Calculated properties

Q: What does rev-vdW-DF2 give for ordered Sn0.5Ge0.5S in P21/m (in the SnGeSe2 lattice)?
A: The average nearest-neighbor distance is 2.521 Å and the average of the 3 shortest interatomic distances from the S site is 2.603 Å.

Task: estimate the PBE result for TiVMn in Imma (in the ZrVMn lattice).
Answer: average nearest-neighbor distance 2.658 Å and average of the 16 shortest interatomic distances from the Ti site 3.011 Å

Q: What does PBEsol give for In2GeSiO7 in Cm (in the Sc2GeSiO7 lattice)?
A: The average nearest-neighbor distance is 1.749 Å and the average of the 6 shortest interatomic distances from the In site is 2.150 Å.

Task: estimate the PBE result for theta-Al2O3 in C2/m (shear strain of +1.12% between the [001] and [010] directions).
Answer: average nearest-neighbor distance 1.802 Å, shortest O–neighbor distance in the first coordination shell 1.771 Å and d_max from O to its first coordination shell 2.036 Å

Q: What does PBE give for CsTlBr3 in Pm-3m (+3% [110] uniaxial strain, lateral dimensions fixed)?
A: The average nearest-neighbor distance is 3.198 Å, the shortest Cs–neighbor distance in the first coordination shell is 4.154 Å and the d_max from Cs to its first coordination shell is 4.279 Å.

Q: What does PBE give for TiNbO4 in I-4m2 (+1.6% biaxial (001) strain at constant perpendicular cell length)?
A: The average nearest-neighbor distance is 2.027 Å, the shortest Nb–neighbor distance in the first coordination shell is 2.019 Å and the d_max from Nb to its first coordination shell is 2.034 Å.

Task: estimate the r²SCAN result for BeGeCTe in I212121 (in the BeSnCTe lattice).
Answer: average nearest-neighbor distance 2.195 Å and average of the 2 shortest interatomic distances from the Ge site 2.112 Å

Task: estimate the r²SCAN result for Cd5PbS6 in Cm (on the lattice of Cd5HgS6).
Answer: average nearest-neighbor distance 2.523 Å and average of the 4 shortest interatomic distances from the Pb site 2.779 Å

Task: estimate the r²SCAN result for BaS in Fm-3m (on the lattice of PbS).
Answer: average nearest-neighbor distance 2.987 Å and average of the 6 shortest interatomic distances from the Ba site 2.987 Å

Q: What does LDA give for MgZn5Se6 in P3m1 (+1.6% biaxial (10-10) strain at constant perpendicular cell length)?
A: The average nearest-neighbor distance is 2.451 Å, the shortest Se–neighbor distance in the first coordination shell is 2.442 Å and the d_max from Se to its first coordination shell is 2.599 Å.

Q: What does PBEsol give for MoCrC2 in P63/mmc (-3% biaxial (0001) strain at constant perpendicular cell length)?
A: The average nearest-neighbor distance is 2.035 Å, the shortest Cr–neighbor distance in the first coordination shell is 1.996 Å and the d_max from Cr to its first coordination shell is 1.996 Å.

Task: estimate the PBEsol result for Ga5AlSb6 in Cm (shear strain of +5.4% between the [010] and [100] directions).
Answer: average nearest-neighbor distance 2.640 Å, shortest Al–neighbor distance in the first coordination shell 2.651 Å and d_max from Al to its first coordination shell 2.672 Å